Calculated properties

* amorphous Si3N4 with 4.3 NH2 and 4.3 NH per nm², reaction N-H* + HfCl4 → N-HfCl3* + HCl at a full inhibitor layer of butanal (bound by butanal → C4H8O*; 0.9 per nm²), 1.16 nm² cell, gas at 10 Pa: transition-state theory on rev-vdW-DF2//r2SCAN+rVV10 (remark: not checked against measurements; its edge-sharing tetrahedra may be unusually reactive; one patch of a glass that a learned potential made; the slab has a lower form; with estimated vibrations) Ea for desorption of the gaseous product (Arrhenius, 250 °C) 0.35 eV, decadic logarithm of the rate constant for release of the gaseous product from the surface in s⁻¹ at 250 °C 12.4
* methylated amorphous SiO2 (a model of SiOCH), with 2.8 Si-CH3 and 1.4 OH per nm², carrying the product of O-H* + Ru(EtCp)2 → O-Ru(EtCp)* + EtCpH, reaction Ru(EtCp)* + H2 → RuH* + EtCpH, at a gas pressure of 10 Pa, in a 1.45 nm² simulation cell: transition-state theory on rev-vdW-DF2//r2SCAN+rVV10 (remark: not checked against measurements; one patch of a glass that a learned potential made; the precursor's own reaction is doubtful; the slab may have a lower form) Ea for desorption of the gaseous product (Arrhenius, 250 °C) 2.08 eV, decadic logarithm of the rate constant for release of the gaseous product from the surface in s⁻¹ at 250 °C -1.0